Calculated properties

[DFT-r2SCAN] tetragonal Sr4ZnIn (space group No. 123), -1.2% uniaxial strain along [001]: lattice constant a = 4.023 Å, lattice constant c = 14.39 Å, density = 3.782 g/cm³, mean distance to the nearest neighbour = 3.430 Å, shortest distance from Zn to its first shell of neighbours = 3.382 Å, longest distance from Zn to its first shell of neighbours = 3.382 Å
[HSE06+D3] orthorhombic BFCl2 (space group No. 63) (remark: doubtful: two programs disagree under rVV10): lattice constant a = 6.288 Å
[DFT-r2SCAN] ScTi5 (space group P-62m): lattice constant a = 5.205 Å, lattice constant c = 4.675 Å, density = 4.303 g/cm³, mean distance to the nearest neighbour = 2.898 Å, mean distance from Ti to its 12 nearest neighbours = 2.954 Å
[DFT-r2SCAN] Ga2NAs (space group P3m1), -0.5% biaxial strain in the (0001) plane: lattice constant a = 3.566 Å, lattice constant c = 6.014 Å, density = 5.725 g/cm³, mean distance to the nearest neighbour = 2.089 Å, shortest distance from As to its first shell of neighbours = 2.330 Å, longest distance from As to its first shell of neighbours = 2.452 Å